{"formula": "corundum-type diindium trioxide", "case": "+3.6% biaxial strain in the (0001) plane", "xc": "DFT-PBE", "min. optical phonon freq. at Γ (imag. as negative) [cm^-1]": 111.1}
{"formula": "InGaAlP3", "sg": "P3m1", "xc": "PET-OMAD-S (machine-learned potential)", "min. optical phonon freq. at Γ (imag. as negative) [cm^-1]": 53.79}
{"formula": "ordered Si0.5Ge0.5", "sg": "Amm2", "xc": "DFT-PBE", "min. optical phonon freq. at Γ (imag. as negative) [cm^-1]": 74.35}
{"formula": "La4Pt3O10", "sg": "I4/mmm", "xc": "MACE-MPA-0 (machine-learned potential)", "min. optical phonon freq. at Γ (imag. as negative) [cm^-1]": -209.3}
{"formula": "ordered Ga0.5Al0.5P", "sg": "R3m", "case": "on the lattice of GaAlAs2", "xc": "DFT (r2SCAN)", "min. optical phonon freq. at Γ (imag. as negative) [cm^-1]": 105.4}
{"formula": "Y2CoSn8", "sg": "P4/mmm", "xc": "DFT-PBE", "min. optical phonon freq. at Γ (imag. as negative) [cm^-1]": 33.90}
{"formula": "CrAlHfN3", "sg": "I4mm", "xc": "MACE-MPA-0 (machine-learned potential)", "min. optical phonon freq. at Γ (imag. as negative) [cm^-1]": 121.8}
{"formula": "W2Mo2S7Se", "sg": "Pm", "xc": "PET-OMAD-S+D3(BJ) (machine-learned potential)", "min. optical phonon freq. at Γ (imag. as negative) [cm^-1]": 34.72}